Calculated properties

Task: estimate the RPBE//r²SCAN+rVV10 result for the reaction O-GaCl2* + H2O → O-GaCl(OH)* + HCl (co-reactant's ligand exchange; following O-H* + GaCl3 → O-GaCl2* + HCl; the grafted Ga is bonded to one O and one OH of the surface) on α-cristobalite SiO2(101) slab with 4.9 single Si–OH groups per square nanometer of surface (1.63 nm² cell) (remark: not checked against measurements).
Answer: E_ads before reaction (negative = bound) -0.49 eV, E_rxn (non-interacting reactants to non-interacting products) 0.40 eV, reaction energy ΔEr before product desorption, referenced to the separated reactants 0.58 eV and desorption energy of the gas-phase product -0.18 eV

Task: estimate the r²SCAN+rVV10 result for the reaction RuO4 → RuO3* + O* (dissociative adsorption) on adsorbate-free Ir(111) (1.02 nm² cell) (remark: not checked against measurements).
Answer: reactant adsorption energy (negative if bound) -3.40 eV, reaction energy relative to the separated reactants -3.47 eV and energy change from the separated reactants to the product, at the best site located -4.02 eV

Task: estimate the RPBE//r²SCAN+rVV10 result for the etch step *GaF + HCl(g) → *GaF-Cl + H (on 1 N) (HCl splitting its H-Cl bond) on GaN(10-10) with each surface Ga terminated by one F and each surface N by one H (0.99 nm² cell) (remark: not checked against measurements).
Answer: E_ads of the reactant (negative if bound) -0.02 eV and reaction energy from separated reactants to product 1.14 eV

Task: estimate the HSE06-D3(BJ)//r²SCAN+rVV10 with a ωB97M-V cluster correction result for the etch step (*Ge)2GeBr2 + HBr(g) → (*Ge)GeBr3 + *GeH (HBr breaking the Ge-Ge back bond; once the site has reacted with 1 HBr) on Ge(100)(2×1) with two Br atoms per dimer (one on each Ge) (1.28 nm² cell) (remark: not checked against measurements; includes the strain of a crowded layer).
Answer: E_ads of the reactant (negative if bound) -0.25 eV and reaction energy from separated reactants to product -0.21 eV

Task: estimate the RPBE//r²SCAN+rVV10 result for the reaction N-H* + Al2Me6 → N-Al2Me5* + CH4 (first ligand exchange) on (0001)-oriented beta-Si3N4 with surface concentrations of 6.0 NH2/nm2 and 6.0 NH/nm2 (1.50 nm² cell) (remark: not checked against measurements; a bond of the adsorbed molecule has already changed).
Answer: E_ads before reaction (negative = bound) 0.01 eV

Task: estimate the rev-vdW-DF2//r²SCAN+rVV10 result for the etch step (*Si)GeF3 + F2(g) → *SiF + GeF4(g) (F2 breaking the last Ge-Si back bond; once the site has reacted with 2 F2; Ge in place of the reacting Si atom) on Si(100)-(2×1), with one F on each dimer atom (1.18 nm² cell) (remark: not checked against measurements).
Answer: reactant adsorption energy before reaction (negative means binding) -0.10 eV

Task: estimate the r²SCAN+rVV10 result for the etch step (*Ge)(*Si)Ge(OH)2 + H2O(g) → (*Si)Ge(OH)3 + *GeH (H2O breaking the Ge-Ge back bond; once the site has reacted with 1 H2O) on Si0.5Ge0.5(100)-(2×1):H (one H per dimer atom) (at the Ge that starts bonded to O at 1.79, O at 1.80, Si at 2.40 and Ge at 2.44 Å, whose 2.44 Å bond breaks, 1.22 nm² cell) (remark: not checked against measurements; one random arrangement of the alloy).
Answer: E_ads of the reactant (negative if bound) -0.52 eV and reaction energy from separated reactants to product 0.23 eV

Task: estimate the rev-vdW-DF2//r²SCAN+rVV10 result for the etch step *ZnCl + HCl(g) → *ZnCl-Cl + H (on 1 S) (HCl splitting its H-Cl bond; once the site has reacted with 1 HCl) on zinc-blende-structure ZnS(110), clean (1.22 nm² cell) (remark: not checked against measurements).
Answer: reactant adsorption energy before reaction (negative means binding) -0.59 eV and reaction energy from the separated reactants to the product -0.27 eV

Task: estimate the r²SCAN+rVV10 result for the reaction O-H* + GaMe3 → O-GaMe2* + CH4 (first ligand exchange) on amorphous InGaZnO4 surface with 6.9 OH groups per square nanometer (1.16 nm² cell) (remark: not checked against measurements; one patch of a glass that a learned potential made).
Answer: E_ads before reaction (negative = bound) -1.33 eV, E_rxn (non-interacting reactants to non-interacting products) -2.08 eV, reaction energy ΔEr before product desorption, referenced to the separated reactants -2.36 eV and desorption energy of the gas-phase product 0.29 eV

Task: estimate the HSE06-D3(BJ)//r²SCAN+rVV10 result for the reaction O-H* + SiBr4 → O-SiBr3* + HBr (first ligand exchange) on monoclinic HfO2(-111) hydroxylated to 2.3 terminal OH/nm² and 2.3 bridging OH/nm² (1.31 nm² cell) (remark: not checked against measurements).
Answer: E_ads before reaction (negative = bound) -2.05 eV, reaction energy ΔE at the best site sampled, with reactants and products at infinite separation -1.64 eV and reaction energy ΔEr before product desorption, referenced to the separated reactants -1.13 eV